Computed values

1. Ca₂Sc₅As₅S₂ (I4/mmm): r2SCAN meta-GGA magnetic moment per atom 0.00 μB per atom
2. Bi₂Nb₅O₄ (I4/mmm): r²SCAN+rVV10 magnetic moment per atom 0.00 μB per atom
3. Mg₆Cd₂Ti₄O₇ (P3̄m1): r2SCAN meta-GGA magnetic moment per atom 0.00 μB per atom
4. Ca₃IrN (Cmcm): r2SCAN meta-GGA magnetic moment per atom 0.00 μB per atom